ωB97M-V/SMD//B3LYP-D4 predicts that the Si–Cl bond-breaking reaction in water between HF and the Si(SiH$_{3}$)$_{3}$–Cl cluster model of halogen-etched Si (associative pathway, 3 additional explicit waters, etchant concentration 1 mol/L) (remark: this method missed its lab check) has an electronic energy of the first transition state relative to the separated reactants (Si-F forms and H transfer) of -19.1 kJ/mol.
ωB97M-V/SMD//B3LYP-D4 gives the aqueous cleavage of the Ge-Ge bond of GeH3-GeH3 (a cluster model of germanium) by NH2O⁻ (3 further explicit waters, etchant at 1 mol/L, direct path with no adduct) (remark: this method missed its lab check; the vibrations don't confirm a saddle) an electronic energy of the first transition state relative to the separated reactants (Ge-O forms and Ge-Ge breaks) of 27.1 kJ/mol.